Calculated properties

Calculations on palladium in an interstitial position in rutile GeO<sub>2</sub> (P4<sub>2</sub>/mnm, tetragonal) with r2SCAN yield a Bader charge of the Pd atom in charge state +4 of 1.44 e, a Bader charge of the Pd atom in charge state +3 of 1.19 e, a Bader charge of the Pd atom in charge state +2 of 0.84 e, a Bader charge of the Pd atom in charge state +1 of 0.53 e and a Bader charge of the Pd atom in charge state 0 of 0.21 e.

Calculations on Pd on Bi's site in rhombohedral Bi2Se3 (R-3m) with r2SCAN+rVV10 (remark: this charge state isn't settled) yield a Bader charge of the Pd atom in charge state -1 of 0.24 e.

Calculations on a palladium dopant on an aluminum site in monoclinic Al<sub>7</sub>BN<sub>8</sub> (Cm, monoclinic) (atomically ordered alloy, substitution at the 4b Wyckoff site, 4 neighbouring N atoms, average site–N distance 1.90 Å) with r2SCAN yield a Bader charge of the Pd atom in charge state +3 of 0.89 e, a Bader charge of the Pd atom in charge state +2 of 0.73 e, a Bader charge of the Pd atom in charge state +1 of 0.83 e, a Bader charge of the Pd atom in charge state 0 of 0.64 e, a Bader charge of the Pd atom in charge state -2 of 0.02 e and a Bader charge of the Pd atom in charge state -3 of -0.49 e.

Calculations on a top Pd atom (originally bonded to 4 Cl) carrying 2 THF on α-PdCl<sub>2</sub>(110) slab (simulation cell with a 1.55 nm² cross-section parallel to the surface) with r2SCAN+rVV10 (remark: a state may be metastable) yield a Bader charge of the Pd atom of 0.83 e, a Q<sub>Bader</sub>(ligands, total) of 0.27 e, an outward displacement of the Pd atom of 1.44 Å, a shortest Pd-surface bond distance, d<sub>min</sub> of 2.28 Å and a remaining surface coordination of the Pd atom, ligands excluded of 2.

With r2SCAN, we obtain for palladium in an interstitial position in tetragonal InAlP<sub>2</sub> (P-4m2, tetragonal) a Bader charge of the Pd atom in charge state +1 of -0.28 e and a Bader charge of the Pd atom in charge state 0 of -0.31 e.